Simulation summary

Compound & Space group & Theory & Result \\
\hline
HfNb2Zr2N5 & Cm & DFT-PBE & mean distance from Hf to its 6 nearest neighbours 2.228 Å; mean distance from Nb to its 6 nearest neighbours 2.268 Å \\
HfTiZrSe$_{4}$Te$_{2}$ & #8 & r2SCAN+D3(BJ) & mean distance from Hf to its 6 nearest neighbours 2.758 Å; mean distance from Ti to its 6 nearest neighbours 2.683 Å \\
HfInC$_{2}$ & #10 & DFT-PBEsol & mean distance from Hf to its 6 nearest neighbours 2.310 Å \\
HfWN$_{2}$O$_{2}$ & #12 & DFT-PBEsol & mean distance from Hf to its 6 nearest neighbours 2.141 Å \\